[DFT (r2SCAN)] Ti2CrCoRh2Al2 (space group P-4m2): solar absorptivity of the opaque material = 47 %, visible light transmittance of a 10 nm film = 18 %, hyperbolic window width = 0.00 eV, mean ε2 over 800–2500 nm (interband only, no Drude term) = 27
[DFT (r2SCAN)] Sr₂SnN₂ (space group Cmce): solar absorptivity of the opaque material = 70 %, visible light transmittance of a 10 nm film = 70 %, hyperbolic window width = 1.03 eV, mean ε2 over 800–2500 nm (interband only, no Drude term) = 1.9
[r2SCAN+rVV10] ordered HgTe₀.₅Se₀.₂₅S₀.₂₅ (space group I4̄2m): solar absorptivity of the opaque material = 68 %, visible light transmittance of a 10 nm film = 46 %, hyperbolic window width = 0.00 eV, mean ε2 over 800–2500 nm (interband only, no Drude term) = 4.6
[DFT (r2SCAN)] AuSi (space group Cmcm): solar absorptivity of the opaque material = 55 %, visible light transmittance of a 10 nm film = 22 %, hyperbolic window width = 0.00 eV, mean ε2 over 800–2500 nm (interband only, no Drude term) = 11
[DFT (r2SCAN)] TiPtSi (space group Pnma): solar absorptivity of the opaque material = 45 %, visible light transmittance of a 10 nm film = 22 %, hyperbolic window width = 0.00 eV, mean ε2 over 800–2500 nm (interband only, no Drude term) = 34
[r2SCAN+rVV10] HfTeS (space group C2/m): solar absorptivity of the opaque material = 68 %, visible light transmittance of a 10 nm film = 41 %, hyperbolic window width = 0.00 eV, mean ε2 over 800–2500 nm (interband only, no Drude term) = 4.5
[DFT (r2SCAN)] Cr₂Al (space group I4/mmm): solar absorptivity of the opaque material = 47 %, visible light transmittance of a 10 nm film = 18 %, hyperbolic window width = 0.00 eV, mean ε2 over 800–2500 nm (interband only, no Drude term) = 23
[DFT (r2SCAN)] ordered Hf₀.₅Zr₀.₅N (space group P6₃/mmc): solar absorptivity of the opaque material = 43 %, visible light transmittance of a 10 nm film = 20 %, hyperbolic window width = 0.00 eV, mean ε2 over 800–2500 nm (interband only, no Drude term) = 24